Calculated properties

Ca3Mg8La (R3m), neutral Ca interstitial, 48-atom cell
functional: HSE06 hybrid DFT
density of states within about 0.4 eV of the Fermi energy: 0.564 states/eV per atom

Fe2CoNi (Cm, #8), neutral Fe-site vacancy (VFe) (next to 9 Fe and 3 Ni), supercell of 36 atoms
functional: DFT (PBEsol)
density of states within about 0.4 eV of the Fermi energy: 1.318 states/eV per atom
near-EF spin polarization: -32.55 %
cell spin magnetic moment: 61.46 μB
maximum local spin moment: 2.550 μB

Ta5TiIn2 (I4/mmm, #139)
functional: HSE06 hybrid DFT
density of states within about 0.4 eV of the Fermi energy: 0.505 states/eV per atom
excess enthalpy over a mechanical mixture of P4/mmm Ti3In and P4/mmm Ta3In: 60.26 meV per atom

CoNi4Cu3 (P2/m, #10)
functional: r2SCAN meta-GGA
density of states within about 0.4 eV of the Fermi energy: 0.987 states/eV per atom
near-EF spin polarization: -60.62 %
maximum local spin moment: 2.059 μB

Mg2PdGa3 (P63/mmc), Cd substituting for Ga, 1 in 18
functional: HSE06 hybrid DFT
density of states within about 0.4 eV of the Fermi energy: 0.237 states/eV per atom

Sc2Te (I4/mmm), neutral H interstitial, 30-atom cell
functional: DFT (PBEsol)
density of states within about 0.4 eV of the Fermi energy: 0.871 states/eV per atom

ZrVRh6 (P4/mmm)
functional: HSE06 hybrid DFT
density of states within about 0.4 eV of the Fermi energy: 0.480 states/eV per atom

SrNiSnSi (Pm, #6)
functional: SOGGA11
density of states within about 0.4 eV of the Fermi energy: 0.476 states/eV per atom

Sc3RuCo2Sn3 (P-62m, #189)
functional: HSE06 hybrid DFT
remark: doubtful: the run may have ended in a false, metastable or unconverged electronic or spin state
density of states within about 0.4 eV of the Fermi energy: 0.428 states/eV per atom
near-EF spin polarization: -43.48 %
maximum local spin moment: 1.698 μB

ordered Zr0.25Ti0.75Sb0.5P0.5 (P3m1, #156), neutral Ti-site vacancy (VTi) (site 2 of 3), supercell of 32 atoms
functional: r2SCAN meta-GGA
density of states within about 0.4 eV of the Fermi energy: 0.520 states/eV per atom

La3Te4 (I-43d), neutral Ar interstitial, 28-atom cell
functional: r2SCAN+SOC
density of states within about 0.4 eV of the Fermi energy: 0.656 states/eV per atom

Hf2V3Co (R-3m, #166), neutral Co-site vacancy (v_{Co}), supercell of 24 atoms
functional: HSE06 hybrid DFT
remark: doubtful: the average over energy may be far from the value at the Fermi level itself, and can even change the other way
density of states within about 0.4 eV of the Fermi energy: 0.790 states/eV per atom